Simulation summary

Calculations on H2 adsorbed on amorphous WO3 with 4.1 OH per nm² (a model of tungsten's native oxide), carrying the product of O-H* + Ru(cymene)(chd) → O-Ru(chd)(cymene·H)* (1.46 nm² periodic slab model) with ωB97M-V//r²SCAN+rVV10 (remark: not checked against measurements; one patch of a glass that a learned potential made) yield a molecular adsorption energy (negative if bound) of -0.07 eV. With rev-vdW-DF2//r²SCAN+rVV10, we obtain for bis(hexafluoroacetylacetonato)copper adsorbed on non-crystalline Si3N4 with 4.3 surface NH2 and 4.3 surface NH per square nanometer (2.33 nm² periodic slab model) (remark: not checked against measurements; a lower, reacted state exists; one patch of a glass that a learned potential made; the slab has a lower form) a molecular adsorption energy (negative if bound) of -1.35 eV. With optB88-vdW//r²SCAN+rVV10, we obtain for RuO4 adsorbed on a full inhibitor layer of butanoic acid (bound by nPrCOOH → C4H7O2* + ½ H2; 5.6 per nm²) on clean (100)-oriented TiN surface (1.78 nm² periodic slab model) (remark: not checked against measurements; the adsorbed precursor is ionized, so this holds only at about one per cell) a molecular adsorption energy (negative if bound) of -1.21 eV. Calculations on tricarbonyl(trimethylenemethane)ruthenium adsorbed on a full inhibitor layer of diethyl disulfide (bound by Et2S2 → 2 C2H5S*; 2.5 per nm²), less one molecule per cell, on clean Ru(0001) (1.57 nm² periodic slab model) with r²SCAN+rVV10 (remark: not checked against measurements) yield a molecular adsorption energy (negative if bound) of -1.55 eV. Calculations on W(CO)6 adsorbed on a full inhibitor layer of butanethiol (bound by BuSH → C4H9S* + ½ H2; 6.1 per nm²) on clean W(110) (1.48 nm² periodic slab model) with r²SCAN+rVV10 (remark: not checked against measurements) yield a molecular adsorption energy (negative if bound) of -0.33 eV. With HSE06-D3(BJ)//r²SCAN+rVV10, we obtain for tricarbonyl(trimethylenemethane)ruthenium adsorbed on a full inhibitor layer of phenol (bound by phenol + OH* → C6H5O* + H2O; 4.1 per nm²) on amorphous SiO2 with 4.1 OH per nm² (1.45 nm² cell) (remark: not checked against measurements; one patch of a glass that a learned potential made; the slab has a lower form) a molecular adsorption energy (negative if bound) of -0.54 eV. With ωB97M-V//r²SCAN+rVV10, we obtain for HfCl4 adsorbed on aminated m-HfO2(001) (3.8 μ-NH2 and 3.8 μ-OH per nm²) (1.06 nm² periodic slab model) (remark: not checked against measurements; the slab has a lower form) a molecular adsorption energy (negative if bound) of -2.60 eV. With rev-vdW-DF2//r²SCAN+rVV10, we obtain for tricarbonyl(trimethylenemethane)ruthenium adsorbed on a full inhibitor layer of 1,2,4-triazole (bound by triazole → C2H2N3* + ½ H2; 5.4 per nm²) on clean Cu(111) (1.48 nm² periodic slab model) (remark: not checked against measurements) a molecular adsorption energy (negative if bound) of -0.41 eV. With optB88-vdW//r²SCAN+rVV10, we obtain for MoO2Cl2 adsorbed on a full inhibitor layer of aniline (bound by aniline + OH* → C6H6N* + H2O; 3.6 per nm²), less one molecule per cell, on OH-terminated wz-CoO(0001), 5.7 bridge-bonded OH per nm², a model for cobalt's native oxide (1.40 nm² periodic slab model) (remark: not checked against measurements; includes a rearrangement of the surface; this method nearly closes the oxide's gap) a molecular adsorption energy (negative if bound) of -2.19 eV. Calculations on H2 adsorbed on amorphous MoO3 with 4.1 OH per nm² (a model of molybdenum's native oxide), carrying the product of O-H* + Mo(NMe2)4 → O-Mo(NMe2)3* + HNMe2 (1.46 nm² periodic slab model) with HSE06-D3(BJ)//r²SCAN+rVV10 (remark: not checked against measurements; includes a rearrangement of the surface; its electronic state is in doubt; one patch of a glass that a learned potential made; the precursor's own reaction is doubtful) yield a molecular adsorption energy (negative if bound) of -0.26 eV. With rev-vdW-DF2//r²SCAN+rVV10, we obtain for bis(acetylacetonato)dicarbonylruthenium adsorbed on H-terminated Si(100)-(2×1), one H per surface dimer atom (2.36 nm² periodic slab model) (remark: not checked against measurements) a molecular adsorption energy (negative if bound) of -0.54 eV.